Calculated properties

formula & symmetry & functional & result \\
\hline
Ga$_2$Ba$_2$SiO$_7$ & #4 & r2SCAN & electrons per atom (filled shells, Si 3p) 0.9; band centre from the valence band top (filled shells, Si 3p) -3.99 eV; electrons per atom (filled shells, O 2p) 5.1; band centre from the valence band top (filled shells, O 2p) -2.12 eV \\
PuRh$_2$Li$_3$S$_6$ & #12 & r2SCAN & electrons per atom (filled shells, Rh 4d) 7.8; band centre from the valence band top (filled shells, Rh 4d) -3.44 eV; electrons per atom (filled shells, Pu 6d) 2.3; electrons per atom (filled shells, Pu 5f) 5.4; band centre from the valence band top (filled shells, Pu 5f) -0.96 eV; electrons per atom (filled shells, S 3p) 4.6 \\
C$_{12}$H$_{16}$N$_2$O$_4$S & #5 & r²SCAN+rVV10 & electrons per atom (filled shells, N 2p) 4.0; band centre from the valence band top (filled shells, N 2p) -6.93 eV; electrons per atom (filled shells, S 3p) 1.2; band centre from the valence band top (filled shells, S 3p) -5.57 eV \\
SrCaCuSi3 & Fmmm & r2SCAN & electrons per atom (filled shells, Cu 3d) 9.8; band centre from the Fermi level (filled shells, Cu 3d) -3.47 eV; electrons per atom (filled shells, Si 3p) 3.5; band centre from the Fermi level (filled shells, Si 3p) -2.83 eV \\
Cu$_3$GdPb$_2$Sr$_2$O$_8$ & #123 & r²SCAN+U & electrons per atom (filled shells, Gd 4f) 7.1; band centre from the valence band top (filled shells, Gd 4f) -3.25 eV; electrons per atom (filled shells, Cu 3d) 9.3; band centre from the valence band top (filled shells, Cu 3d) -3.56 eV; electrons per atom (filled shells, O 2p) 5.1; band centre from the valence band top (filled shells, O 2p) -2.86 eV \\
Zn$_4$Au$_2$Mg$_3$ & #12 & r2SCAN & electrons per atom (filled shells, Au 5d) 9.8; band centre from the Fermi level (filled shells, Au 5d) -5.36 eV; electrons per atom (filled shells, Zn 3d) 10; band centre from the Fermi level (filled shells, Zn 3d) -7.69 eV \\
CoSCl & Pmmn & r²SCAN+rVV10 & electrons per atom (filled shells, Co 3d) 7.6; band centre from the valence band top (filled shells, Co 3d) -1.97 eV; electrons per atom (filled shells, S 3p) 4.4; band centre from the valence band top (filled shells, S 3p) -4.27 eV; electrons per atom (filled shells, Cl 3p) 5.4; band centre from the valence band top (filled shells, Cl 3p) -3.36 eV \\
Cs4Mg2PbSn & Amm2 & r2SCAN & electrons per atom (filled shells, Cs 5p) 6.0; band centre from the valence band top (filled shells, Cs 5p) -10.12 eV; electrons per atom (filled shells, Pb 6s) 1.8; band centre from the valence band top (filled shells, Pb 6s) -7.75 eV; electrons per atom (filled shells, Pb 6p) 4.0; band centre from the valence band top (filled shells, Pb 6p) -0.69 eV \\
C$_{14}$H$_{13}$IN$_2$O$_5$ & #9 & r²SCAN+rVV10 & electrons per atom (filled shells, C 2p) 2.6; band centre from the valence band top (filled shells, C 2p) -5.23 eV; electrons per atom (filled shells, H 1s) 0.7; band centre from the valence band top (filled shells, H 1s) -5.45 eV; electrons per atom (filled shells, O 2p) 4.3; band centre from the valence band top (filled shells, O 2p) -4.15 eV \\
PaCoBaO$_5$ & #15 & r²SCAN+U & electrons per atom (filled shells, Ba 5p) 5.9; band centre from the valence band top (filled shells, Ba 5p) -10.69 eV; electrons per atom (filled shells, Co 3d) 6.8; band centre from the valence band top (filled shells, Co 3d) -4.41 eV; electrons per atom (filled shells, Pa 6d) 1.6; band centre from the valence band top (filled shells, Pa 6d) -3.21 eV \\
Tl$_2$KCsBr$_4$ & #10 & r²SCAN+rVV10 & electrons per atom (filled shells, Tl 6p) 0.8; electrons per atom (filled shells, Br 4p) 5.6; band centre from the valence band top (filled shells, Br 4p) -1.49 eV \\
FeCuLa$_2$O$_6$ & #12 & r²SCAN+U & electrons per atom (filled shells, La 5d) 1.1; band centre from the valence band top (filled shells, La 5d) -3.29 eV; electrons per atom (filled shells, La 4f) 0.2; band centre from the valence band top (filled shells, La 4f) -2.45 eV; electrons per atom (filled shells, Cu 3d) 9.0; band centre from the valence band top (filled shells, Cu 3d) -4.73 eV \\
NaGaTaP$_3$O$_{12}$ & #161 & r2SCAN & electrons per atom (filled shells, P 3p) 1.0; band centre from the valence band top (filled shells, P 3p) -5.33 eV; electrons per atom (filled shells, O 2p) 5.0; band centre from the valence band top (filled shells, O 2p) -3.08 eV \\
In$_2$Cu$_9$Hf & #166 & r2SCAN & electrons per atom (filled shells, In 5p) 2.6; band centre from the Fermi level (filled shells, In 5p) -3.82 eV \\
Ba2Zn6In & P-3m1 & r2SCAN & electrons per atom (filled shells, Ba 5p) 6.0; band centre from the Fermi level (filled shells, Ba 5p) -13.72 eV; electrons per atom (filled shells, Zn 3d) 10; band centre from the Fermi level (filled shells, Zn 3d) -7.40 eV; electrons per atom (filled shells, In 5s) 1.6; band centre from the Fermi level (filled shells, In 5s) -5.26 eV \\
Ta2Co3Rh3 & Pmmm & r2SCAN & electrons per atom (filled shells, Ta 5d) 3.9; band centre from the Fermi level (filled shells, Ta 5d) -3.34 eV; electrons per atom (filled shells, Co 3d) 7.8; band centre from the Fermi level (filled shells, Co 3d) -2.14 eV; electrons per atom (filled shells, Rh 4d) 8.3; band centre from the Fermi level (filled shells, Rh 4d) -3.14 eV \\
MnNiRb$_2$Cl$_6$ & #166 & r²SCAN+U+rVV10 & electrons per atom (filled shells, Cl 3p) 5.7; band centre from the valence band top (filled shells, Cl 3p) -2.11 eV \\
C$_{11}$H$_{10}$Cl$_2$N$_2$NiO & #2 & r²SCAN+rVV10 & electrons per atom (filled shells, N 2p) 3.5; band centre from the valence band top (filled shells, N 2p) -5.26 eV; electrons per atom (filled shells, H 1s) 0.7; band centre from the valence band top (filled shells, H 1s) -6.45 eV; electrons per atom (filled shells, Ni 3d) 8.3; band centre from the valence band top (filled shells, Ni 3d) -2.22 eV \\
Cu$_2$AcYGe$_2$ & #164 & r2SCAN & electrons per atom (filled shells, Y 4d) 2.0; band centre from the Fermi level (filled shells, Y 4d) -2.80 eV; electrons per atom (filled shells, Ac 6d) 2.1; band centre from the Fermi level (filled shells, Ac 6d) -2.93 eV; electrons per atom (filled shells, Ac 5f) 0.4; band centre from the Fermi level (filled shells, Ac 5f) -3.00 eV \\
MnLa$_6$Sb$_{15}$ & #44 & r²SCAN+rVV10 & electrons per atom (filled shells, Sb 5s) 1.6; band centre from the Fermi level (filled shells, Sb 5s) -9.09 eV; electrons per atom (filled shells, Sb 5p) 3.4; band centre from the Fermi level (filled shells, Sb 5p) -2.51 eV \\
CeB$_3$H$_{12}$ & #226 & r2SCAN & electrons per atom (filled shells, H 1s) 0.9; band centre from the valence band top (filled shells, H 1s) -4.99 eV \\
KTl2YCl6 & P21/c & r²SCAN+rVV10 & electrons per atom (filled shells, Cl 3p) 5.5; band centre from the valence band top (filled shells, Cl 3p) -1.59 eV \\
SrZnBi2 & I4/mmm & r²SCAN+rVV10 & electrons per atom (filled shells, Zn 3d) 10; band centre from the Fermi level (filled shells, Zn 3d) -7.78 eV; electrons per atom (filled shells, Bi 6s) 1.8; band centre from the Fermi level (filled shells, Bi 6s) -10.97 eV; electrons per atom (filled shells, Bi 6p) 4.1; band centre from the Fermi level (filled shells, Bi 6p) -2.44 eV \\
Rb$_2$CuFeC$_6$N$_6$ & #139 & r2SCAN & electrons per atom (filled shells, C 2p) 2.5; band centre from the valence band top (filled shells, C 2p) -3.98 eV; electrons per atom (filled shells, N 2p) 3.8; band centre from the valence band top (filled shells, N 2p) -3.84 eV \\